{"compound": "trigonal Ca2MgTl3", "space_group": "P-3m1", "method": "r2SCAN, from the optical spectrum", "conduction-electron plasma energy [eV]": 6.84}